Simulation summary

When Cu5ZnAl3 (P-62m) is calculated with PBE, the crystal density is 6.47 g/cm3, the ΔE vs. competing phases is 52 meV/atom, the E_coh is 3.37 eV per atom and the density of states at the Fermi level is 0.27 per eV per atom.
When Cs2PdSe2 (Immm) is calculated with r²SCAN+rVV10, the E_f is -1.08 eV per atom.